CdZn₂Te₃ [P3m1], at 1.5 GPa
functional: SCAN+rVV10
volume: 29.1 Å³ per atom

MgSbSe₂Br [C2/m]
functional: GGA-PBEsol
energy of formation: -0.87 eV per atom